Calculated properties

KCdSbCl6 in #149, (11-20) surface plane, 6.8-Å-thick slab by PBEsol => ionization potential 7.22 eV
InGa3Al2P6 in #5, (100) surface plane, 17.6-Å-thick slab by BEEF-vdW => ionization potential 5.73 eV
GeRhTe3, freestanding sheet by EV93 => ionization potential 4.53 eV
BaAl2S4 in #125, (100) surface plane, 11.5-Å-thick slab by PBEsol => ionization potential 6.21 eV
MgCN2 in R-3m, (11-20) surface, 9.8 Å film by MGGAC => ionization potential 5.85 eV
CuTa2O6 in #2, (100) surface plane, 10.9-Å-thick slab by HSEsol (remark: not the ground state) => ionization potential 7.38 eV
CsNiI3 in #194, (10-10) surface plane, 20.5-Å-thick slab by r2SCAN+rVV10 (remark: not the ground state) => ionization potential 4.84 eV
KIrF6 in #166, (11-20) surface plane, 7.6-Å-thick slab by r2SCAN+rVV10 => ionization potential 7.40 eV
Li2PtH6 in #225, (111) surface plane, 11.4-Å-thick slab by WC => ionization potential 6.33 eV
PdN2O6 in #14, freestanding sheet, 2 ML by LDA => ionization potential 7.22 eV
Ga5N2P2As in #44, (100) surface plane, 7.3-Å-thick slab by HISS => ionization potential 5.26 eV
beta-BaZrF6, (110) surface plane, 9.5-Å-thick slab by PBEsol => ionization potential 8.40 eV
Cd2HgTe3 in Cmc21, (010) surface, 11.9 Å film by HSE06 => ionization potential 5.61 eV
MnPt2Se6 in #12, freestanding sheet, layer number N = 1 by r2SCAN+rVV10 => ionization potential 5.67 eV
Zr4SnSe10 in #12, freestanding sheet, layer number N = 1 by HSE06+D3 => ionization potential 6.28 eV
TiGeN2O in Cc, (010) surface, 12.0 Å film by PBEsol => ionization potential 5.26 eV
SrCuBiS3 in #11, (001) surface plane, 8.4-Å-thick slab by PBEsol => ionization potential 4.67 eV
Ga2TeSe, neutral Te vacancy defect in a sheet, 32 atoms per supercell by vdW-DF3-opt2 => ionization potential 5.43 eV
AuGaS2 in #9, (010) surface plane, 4.2-Å-thick slab by r2SCAN => ionization potential 5.70 eV
SrNiO3 in #186, (10-10) surface plane, 4.6-Å-thick slab by HSE06 => ionization potential 5.33 eV
AsP3, freestanding sheet by PBEsol (remark: doubtful) => ionization potential 5.66 eV
GaAl2As3 in #31, (100) surface plane, 4.0-Å-thick slab by optB86b-vdW => ionization potential 5.63 eV
Ag2BiSbSe4 in #74, (110) surface plane, 8.6-Å-thick slab by r2SCAN => ionization potential 4.55 eV
BaSrZn2SiSn in P3m1, (11-20) surface, 8.9 Å film by vdW-DF2 => ionization potential 2.96 eV